Simulation summary

MACE-MPA-0 (machine-learned potential) gives RbNaMnH6 in F-43m a formation energy of -0.1 eV/atom. DFT-r2SCAN gives Sc₂Ni₂Ge₃ in Cmcm (-0.5% isotropic strain within the (001) plane) a volume of 16 Å³/atom.